First-principles data

hexagonal CaPt3PdB (P6/mmm, #191)
functional: PBEsol
N(E) within ~0.4 eV of EF: 0.440 states/eV per atom

orthorhombic Ir6CoGa5 (Immm, #71), neutral Ga vacancy defect (VGa) (site 2 of 3), supercell of 24 atoms
functional: PBEsol
N(E) within ~0.4 eV of EF: 0.588 states/eV per atom
spin polarization P close to the Fermi level: -27.60 %
net μ_spin per cell: 4.47 Bohr magnetons
maximum site-projected spin moment: 1.698 Bohr magnetons

tetragonal MgPt2Al (I4/mmm, #139)
functional: TM
N(E) within ~0.4 eV of EF: 0.280 states/eV per atom

monoclinic La2Sc4As2S (Cm, #8)
functional: PBEsol
N(E) within ~0.4 eV of EF: 0.980 states/eV per atom
G_VRH: 33.08 GPa
VRH-averaged elastic modulus E: 84.08 GPa
highest zone-center phonon frequency of the computed cell: 349.8 cm^-1
mixing enthalpy with respect to C2/m Sc6As2S and C2/m La6As2S: 76.87 meV/atom
Poisson's ratio (Hill): 0.271

monoclinic IrPd3Ni4Si8 (Cm, #8)
functional: AM05
N(E) within ~0.4 eV of EF: 0.301 states/eV per atom

β-MoGe2 (I4/mmm, #139), Mn-for-Ge substitution (MnGe), 5.56% Mn substitution
functional: HSEsol
N(E) within ~0.4 eV of EF: 0.211 states/eV per atom
spin polarization P close to the Fermi level: 38.61 %
net μ_spin per cell: 3.54 Bohr magnetons
maximum site-projected spin moment: 4.186 Bohr magnetons

Ti2Pd3In (P-3m1), Au substituting for Pd (next to 1 In, 6 Pd and 7 Ti), 1 in 18
functional: HSE06
N(E) within ~0.4 eV of EF: 0.599 states/eV per atom

TaNbCr3Co (P2/m)
functional: PBEsol
N(E) within ~0.4 eV of EF: 1.324 states/eV per atom
spin polarization P close to the Fermi level: -0.44 %
maximum site-projected spin moment: 0.240 Bohr magnetons